DFT results

CuPt-ordered InGaAs2 [R3m], +1.5% biaxial strain in the (0001) plane; PBEsol; lowest optical phonon at the zone centre (negative if imaginary) 47.78 cm⁻¹
cubic perovskite STO; PBE; lowest optical phonon at the zone centre (negative if imaginary) -147.3 cm⁻¹
PNbO4 [Cmmm]; PET-OMat-S (machine-learned potential); lowest optical phonon at the zone centre (negative if imaginary) 152.3 cm⁻¹
niobium ditelluride [R3m, No. 160], with the lattice vectors of MoTe2; r²SCAN+rVV10; lowest optical phonon at the zone centre (negative if imaginary) 101.1 cm⁻¹
NaBiO2 [C2/c]; AM05; lowest optical phonon at the zone centre (negative if imaginary) 81.83 cm⁻¹
anatase hafnia; MACE-MPA-0+D3(BJ) (machine-learned potential); lowest optical phonon at the zone centre (negative if imaginary) 100.2 cm⁻¹
zinc(II) selenide [P63mc, No. 186], with the lattice vectors of ZnS; PBE; lowest optical phonon at the zone centre (negative if imaginary) 27.80 cm⁻¹
GaBNAs [P-6m2], +2% uniaxial strain along [11-20]; r²SCAN+D4; lowest optical phonon at the zone centre (negative if imaginary) 58.86 cm⁻¹
GaScO3 [R32, No. 155], with the lattice vectors of GaAlO3; PBEsol; lowest optical phonon at the zone centre (negative if imaginary) 195.4 cm⁻¹; mean electronic relative permittivity 4.449; long-wavelength refractive index (mean over directions) 2.109; birefringence (extraordinary less ordinary index) -0.074
ordered In0.75Ga0.25Te [I422, No. 97]; MACE-MPA-0 (machine-learned potential); lowest optical phonon at the zone centre (negative if imaginary) -30.51 cm⁻¹
Sn2SSe [R-3m], on the lattice of Pb2SSe; MACE-MPA-0 (machine-learned potential); lowest optical phonon at the zone centre (negative if imaginary) -82.43 cm⁻¹
L12 MgAg3, ε_biax = +1.5% in the (001) plane; optB88-vdW; lowest optical phonon at the zone centre (negative if imaginary) 96.59 cm⁻¹